CoLi4SbO6 (C2) (ion: Li, by: vacancy, directions: 1) was studied in a learned potential (on structures that it relaxed and DFT didn't), where its diffusion barrier of lithium vacancies along the easiest route, computed with a machine-learning force field (MLFF) equals 0.66 eV.